Crystal  Symmetry  Case  Method  Remark  Energy of substitution [eV]
L21 AlNi₂V  -  substitutional Hg on the Al site, substitution level 1/8  LDA  doubtful: it includes the strain energy of another functional's geometry  1.55
HgAg₄Ge₂S₇  Cc  substitutional Si on the Ge site (site 1 of 2), substitution level 1/4  GAM  doubtful: it includes the strain energy of another functional's geometry  -0.77
Ca2Bi2O7  Imma  Mo substituting for Bi (site 2 of 2), 1 in 8  mBEEF  doubtful: it includes the strain energy of another functional's geometry  -4.69
cesium cadmium indium phosphide CsCdInP₂  C2/m  substitutional Si on the P site (3-fold site), substitution level 1/12  MACE-MPA-0 (machine-learned potential)  -  1.33